First-principles data

With DD-r²SCAN, we obtain for a substitutional nitrogen impurity at the oxygen site (N_O) in cuprite (cuprous oxide) (global-minimum configuration found for each charge state) (remark: not checked against measurements) a relaxation volume (charge +1, Fermi level at the valence band top) of -1.4 Å³ and a relaxation volume (charge +1, Fermi level at the conduction band bottom) of 1.9 Å³.
With rev-vdW-DF2, we obtain for adsorbed NH + adsorbed O → adsorbed OH + adsorbed N over Cu(111) a N-H distance in the transition state (breaking bond) of 1.33 Å, a H-O distance in the transition state (forming bond) of 1.24 Å, a magnitude of the transition state's imaginary frequency (rigid slab) of 1550 cm-1, a net Bader charge on the adsorbate in the transition state of -1.53 e and a zero-point correction to the forward barrier of -0.14 eV.
Calculations on the reaction AlMe2(OiPr) → AlMe(OiPr)* + Me* (AlMe2(OiPr) = isopropoxodimethylaluminium) at a full inhibitor layer of acetic acid (bound by AcOH → C2H3O2* + ½ H2; 7.4 per nm²), less one molecule per cell, on clean W(110) (A = 1.48 nm² per cell) with rev-vdW-DF2//r²SCAN+rVV10 (remark: not checked against measurements; from a constrained structure, not a true saddle; the inhibitors move aside, over an unknown barrier) yield a transition-state energy (relative to the separated reactants) of 1.42 eV, an activation barrier (from the adsorbed state) of 1.80 eV and a shift of the transition-state energy by the inhibitor (inhibited less uninhibited surface, each at its best site) of 3.98 eV.
Calculations on P on O's site in alpha-quartz SiO2 [P3221] (net spin 2 μB at charge +1 and 1 μB at charge 0) with DFT-r2SCAN (remark: the spin is unsure; such values missed their lab check) yield a relaxation energy (charge +1, from the geometry of charge 0) of 1.11 eV, a Huang Rhys factor (charge +1, from the geometry of charge 0) of 29, an effective phonon energy (charge +1, along the +1/0 configuration coordinate) of 30 meV, a relaxation energy (charge 0, from the geometry of charge +1) of 1.24 eV, a Huang Rhys factor (charge 0, from the geometry of charge +1) of 31 and an effective phonon energy (charge 0, along the +1/0 configuration coordinate) of 32 meV.
With harmonic transition-state theory on rev-vdW-DF2, we obtain for the reaction cyclo[C(C)CHCHC(CC)CHCH]* → cyclo[C(C)CCHC(CC)CHCH]* + H* on Ru(0001) (remark: this method missed its lab check on barriers) a log10 of the forward rate constant in s⁻¹ (200 °C) of 4.7, a log10 of the forward rate constant in s⁻¹ (300 °C) of 6.3, a log10 of the forward rate constant in s⁻¹ (400 °C) of 7.4 and a log10 of the backward rate constant in s⁻¹ (300 °C, per site at unit coverages) of 8.1.
With TASK, we obtain for the H interstitial near the interface between HfO2/SiO2 and Si0.75Ge0.25(001) strained to Si (1.6 Å into the amorphous SiO2 from interface 1, the upper (001) face of Si0.75Ge0.25 against SiO2, bonded to 1 O at charge +1, bonded to 1 Si at charge -1) (remark: one site in one model; one charge is only metastable; a lower state of another sort isn't counted; the same calculation in HSE06 missed its lab check) a transition level above valence band of Si0.75Ge0.25 (0/-1) of -1.81 eV.
With r²SCAN+rVV10//rev-vdW-DF2, we obtain for the fragmentation of adsorbed Si3H8 into adsorbed SiH3SiH2SiH2 and one hydrogen adatom on the Si-terminated (111) face of C54 TiSi2 precovered with chlorine at an areal density of 10.3 atoms/nm² (in-plane cell area 1.36 nm²) (remark: the same calculation in rev-vdW-DF2 missed its lab check on clean surfaces' barriers; the layer has a lower arrangement that the search missed; the surface itself rearranges; counts from the reactant's rearranged layer; the top may be too high, as its layer is in a higher form than the reactant's; may include a further rebuilding of the surface; it binds differently on the clean surface) an energy of the transition state less that on the clean surface, both relative to the gas of 2.48 eV.
Calculations on a silicon–zinc defect pair (Si_Ga–Zn_Ga) in monoclinic IGZO [P2/m] (Ga and Zn ordered in rows, charge +1, spin 1/2, about C1 symmetry, nucleus: Zn with 5 O at 1.95 to 2.17 Å, part of the defect, 2.15 Å from the atom with the most spin) with DFT-HSE06 (remark: the isotropic part lacks core polarization) yield a principal ⁶⁷Zn hyperfine value (smallest in size) of -9.19 MHz, a principal ⁶⁷Zn hyperfine value (middle in size) of -9.72 MHz and a principal ⁶⁷Zn hyperfine value (largest in size) of -10.2 MHz.
Calculations on polar orthorhombic (Pca21) HfO2 with Ti on 6.25% of the cation sites (stress-free, one quasi-random Hf30Ti2O64 cell) with DFT-r2SCAN (remark: not checked against measurements) yield a theoretical band gap (counting any defect levels) of 3.38 eV.
With DFT (LDA), we obtain for polar orthorhombic (Pca21) ZrO2 with Gd on 12.5% of the cation sites, Si on 6.25% of the cation sites and compensating vacancies on 3.12% of the O sites (stress-free, one quasi-random Zr26Gd4Si2O62 cell) (remark: not checked against measurements; the polar phase is strongly distorted) a Hill bulk modulus of 196 GPa and a Hill shear modulus of 79 GPa.
With DFT-HSE06, we obtain for cubic SrBi3 [Pm-3m] (r2SCAN-relaxed structure) (remark: without dispersion, so weakly bound layers or chains may lie too far apart) a product ρλ of resistivity and mean free path (constant mean free path) of 13.1 ×10⁻¹⁶ Ω m².
Calculations on Sn at the Cu(111)‖3C-SiC(111) coincidence interface, SiC being Si-terminated (substitutional at the Cu site under greatest compression, 0.72 nm² per solute, 13:9 supercell matching, rotation 13.9°, in-plane strain in SiC of -1.4% and -1.4%) with DFT-r2SCAN (remark: not checked against measurements; an idealized interface, with no sites tried inside the SiC) yield a segregation energy from a substitutional site in bulk Cu (negative if bound) of 0.01 eV.